DFT results

At the GGA-PBE level, InScN2 [No. 166] (ε_biax = +3.6% in the (0001) plane) shows a volume of 13.1 Å^3/atom.
According to r²SCAN, Al10WNb [No. 148] (+2% [0001] uniaxial strain) has an electronic density of states near the Fermi level (within about 0.4 eV) of 0.214 states/eV per atom, an E(ε) − E(0) of 4.989 meV atom⁻¹ and a σ_uniaxial (tensile > 0) of 5.030 GPa.
According to GGA-PBEsol, CoIr2Ru3 [No. 12] (ε_biax = -1% in the (100) plane) has an a of 8.823 Å, a length of lattice vector b of 2.633 Å, a c of 7.355 Å, a density of 16.01 g/cc, an average nearest-neighbour interatomic distance of 2.581 Å and a minimum distance from Co to its nearest neighbors of 2.569 Å.
According to GGA-PBE, SnZrCa2O6 [No. 123] (at 2.5 gigapascals) has a volume of 13.5 Å^3/atom.
At the GW (G₀W₀@PBE) level, NbLiO3 [No. 160] (remark: doubtful: differences from other cells or methods may come from unequal k-meshes, smearings or other settings) shows a computed energy band gap of 4.39 eV. As measured, NbLiO3 (R3c) has a band gap of 4.0 eV (approximate value).
According to GGA-PBEsol, GeSi3O8 [P-4m2] has a volume of 18.0 Å^3/atom.
At the GGA-PBEsol level, bridgmanite (MgSiO3) ([100] axis strained by +1.5%, remaining dimensions unchanged) shows an average nearest-neighbour interatomic distance of 1.851 Å, a minimum distance from Si to its nearest neighbors of 1.808 Å and a longest Si bond length in the first coordination shell of 1.809 Å.
At the GFN1-xTB (tight binding) level, Al2In5N7 [No. 5] shows a volume of 15.8 Å^3/atom.